Calculated properties

At the ωB97M-V//ωB97X-D3(BJ) level, gaseous SiMeEt (name: ethyl(methyl)silicon) (remark: not checked against measurements) shows a vertical ionization energy of 8.07 eV, an adiabatic ionization energy of 7.64 eV, a vertical electron affinity of 0.24 eV and an anion vertical detachment energy of 0.43 eV.
According to CCSD(T)//ωB97X-D3(BJ), gaseous InH(NH2) (name: amidohydridoindium) (remark: not checked against measurements) has a vertical ionization energy of 7.72 eV and a vertical electron affinity of 1.11 eV.
According to B2GP-PLYP-D3(BJ)//ωB97X-D3(BJ), gaseous MoCpH(CO)2 (name: dicarbonyl(cyclopentadienyl)hydridomolybdenum) (remark: not checked against measurements; a ground state's spin is unsure) has a vertical ionization energy of 7.56 eV, an adiabatic ionization energy of 7.27 eV, a vertical electron affinity of 1.45 eV and an adiabatic electron affinity of 1.93 eV.
At the ωB97M-V//ωB97X-D3(BJ) level, gaseous SnMe2(CF3) (name: dimethyl(trifluoromethyl)tin) (remark: not checked against measurements) shows a vertical ionization energy of 8.11 eV, an adiabatic ionization energy of 7.15 eV, a vertical electron affinity of 1.64 eV, an adiabatic electron affinity of 2.35 eV and an anion vertical detachment energy of 2.80 eV.
According to ωB97M-V//ωB97X-D3(BJ), gaseous BMeF (name: fluoro(methyl)boron) (remark: not checked against measurements) has a vertical ionization energy of 8.24 eV, a vertical electron affinity of 0.13 eV, an adiabatic electron affinity of 0.41 eV and an anion vertical detachment energy of 0.67 eV.
According to r2SCAN-D4//ωB97X-D3(BJ), gaseous CHFCl (name: chlorofluoromethyl radical) (remark: not checked against measurements) has a vertical ionization energy of 9.28 eV, a vertical electron affinity of -0.19 eV and an anion vertical detachment energy of 2.04 eV.
At the CCSD(T)//ωB97X-D3(BJ) level, gaseous n-C4H10 (name: butane) shows a vertical ionization energy of 11.58 eV and an adiabatic ionization energy of 10.32 eV.
According to r2SCAN-D4//ωB97X-D3(BJ), gaseous SiF3(O2CH) (name: trifluoro(formato)silane) (remark: not checked against measurements) has a vertical ionization energy of 11.72 eV, an adiabatic ionization energy of 11.09 eV, an adiabatic electron affinity of 0.57 eV and an anion vertical detachment energy of 2.61 eV.
According to CCSD(T)//ωB97X-D3(BJ), gaseous aniline has a vertical ionization energy of 8.04 eV and an adiabatic ionization energy of 7.71 eV.
According to CCSD(T)//ωB97X-D3(BJ), gaseous Sn(SiH3)4 (name: tetrakis(silyl)tin) (remark: not checked against measurements) has a vertical ionization energy of 9.32 eV, an adiabatic ionization energy of 8.47 eV, an adiabatic electron affinity of 0.51 eV and an anion vertical detachment energy of 1.72 eV.
According to CCSD(T)//ωB97X-D3(BJ), gaseous BMe(OH)2 (name: dihydroxy(methyl)borane) (remark: not checked against measurements) has a vertical ionization energy of 12.11 eV and an adiabatic ionization energy of 10.61 eV.
According to r2SCAN-D4//ωB97X-D3(BJ), gaseous SnMe(NH2)2 (name: diamido(methyl)tin) (remark: not checked against measurements) has a vertical ionization energy of 7.08 eV, an adiabatic ionization energy of 6.44 eV, a vertical electron affinity of 0.96 eV, an adiabatic electron affinity of 1.68 eV and an anion vertical detachment energy of 2.35 eV.